First-principles data

When the reaction O-AlH2(NMe3)* + NH3 → O-AlH(NH2)(NMe3)* + H2 (co-reactant's ligand exchange; following O-H* + AlH3(NMe3) → O-AlH2(NMe3)* + H2; the grafted Al is bonded to one O of the surface) on OH-terminated α-cristobalite SiO2(101) with 4.9 OH nm⁻² as single silanols (A_cell = 1.63 nm²) is calculated with r2SCAN+rVV10, the position of the slab's highest filled level on the vacuum scale prior to the reaction step is -6.73 eV, the lowest unoccupied eigenvalue of the slab prior to the step (E_vac = 0) is -0.96 eV and the outward dipole moment of the cell at the transition state relative to the unreacted surface is 0.25 e Å.